First-principles data

SnCs$_2$Cl$_2$Br$_2$ (space group I4/mmm, tetragonal); r²SCAN; ΔH$_f$ -1.75 eV/atom
AlGaCo$_2$ (space group P4/mmm, tetragonal); optB88-vdW; ΔH$_f$ -0.40 eV/atom
Ir2PdMg3 (space group Cmmm); r²SCAN; ΔH$_f$ -0.46 eV/atom
Ir$_3$Ca$_2$Si (space group R-3m, rhombohedral); LDA; ΔH$_f$ -0.64 eV/atom
SnK$_2$H$_6$ (space group P-3m1, trigonal); PET-OMat-S+D3(BJ) (machine-learned potential); ΔH$_f$ -0.07 eV/atom
ZrTi2Cu (space group P4/mmm); GGA-PBEsol; ΔH$_f$ -0.03 eV/atom
Zn$_2$Ca$_2$SeS$_3$ (space group C2, monoclinic); WC (remark: doubtful: it includes the strain energy of another functional's geometry); ΔH$_f$ -1.31 eV/atom
PtSnZr$_2$Te$_8$ (space group P3m1, trigonal); LDA (remark: doubtful: it includes the strain energy of another functional's geometry); ΔH$_f$ -0.55 eV/atom
Heusler Co2MnSb (space group Fm-3m); RPA@PBEsol (remark: doubtful: it includes the strain energy of another functional's geometry); ΔH$_f$ -0.13 eV/atom
Ga$_2$AlP$_2$Bi (space group Imm2, orthorhombic); HSE (remark: doubtful: it includes the strain energy of another functional's geometry); ΔH$_f$ -0.31 eV/atom
Pt$_3$PdHf$_4$Ge$_4$ (space group P-43m, cubic); HSE; ΔH$_f$ -1.08 eV/atom
Bi$_7$AlGa$_6$ (space group R3m, rhombohedral); r²SCAN; ΔH$_f$ -0.02 eV/atom
Ni$_2$La$_2$SiAs (space group P-6m2, hexagonal); HSE; ΔH$_f$ -0.99 eV/atom
SnCu$_4$As$_{10}$ (space group R3m, rhombohedral); PET-OMat-S (machine-learned potential); ΔH$_f$ 0.05 eV/atom
Ca3In2Al (space group Cmmm); GGA-PBEsol; ΔH$_f$ -0.40 eV/atom
GaIn$_3$SbAs$_3$ (space group P3m1, trigonal); optB88-vdW; ΔH$_f$ -0.17 eV/atom